DFT results

Formula & Space group & System & Method & Result \\
\hline
ErBi2O4Cl & P4/mmm, No. 123 & holes & r2SCAN + SOC & absolute Seebeck coefficient S(T = 900 K) at doping level N = 1e+18 cm⁻³ 761 uV/K; absolute Seebeck coefficient S(T = 900 K) at doping level N = 1e+19 cm⁻³ 563 uV/K; absolute Seebeck coefficient S(T = 900 K) at doping level N = 1e+20 cm⁻³ 367 uV/K; absolute Seebeck coefficient S(T = 900 K) at doping level N = 1e+21 cm⁻³ 187 uV/K \\
OsSbTe & P21/c, No. 14 & mobile electrons & HSE06 + SOC & peak thermoelectric power factor per relaxation time at 300 K 8.4 ×10¹⁰ W/(m K² s); peak thermoelectric power factor per relaxation time at 600 K 25 ×10¹⁰ W/(m K² s); peak thermoelectric power factor per relaxation time at 900 K 37 ×10¹⁰ W/(m K² s) \\